Q: What does r2SCAN+rVV10 give for a surface Cu atom (bonded to 9 Cu, and to N of the adsorbate; 0.2 Å above the adsorbate-free surface's top heavy atom) beside intact adsorbed HNEt2 on adsorbate-free Cu (111) facet (areal coverage of 1.14 per square nanometer)?
A: The shortest bond length Cu-Cu is 2.54 Å, the longest bond length Cu-Cu is 2.62 Å and the bond length Cu-N (to the adsorbate) is 2.13 Å.